First-principles data

* Sc₃Sb₂Te [#194], uniaxial [11̄00] strain of +2%: r²SCAN lattice constant a 4.232 Å, lattice constant c 20.25 Å, density 5.416 g/cm³, mean distance to the nearest neighbour 2.919 Å, shortest distance from Te to its first shell of neighbours 3.031 Å, longest distance from Te to its first shell of neighbours 3.056 Å
* Zr4InSiC2 [P-6m2]: GGA-PBEsol formation energy -0.82 eV per atom